First-principles data

TiOF(H₂O)₄⁺ (aq), singlet state, distorted octahedral geometry
functional: B3LYP-D4/C-PCM with no outer waters
bond length d(Ti-F): 1.840 angstrom
titanium–oxo bond distance: 1.632 angstrom
minimum Ti–O(H2O) bond distance: 2.104 angstrom
longest Ti–OH2 bond length: 2.387 angstrom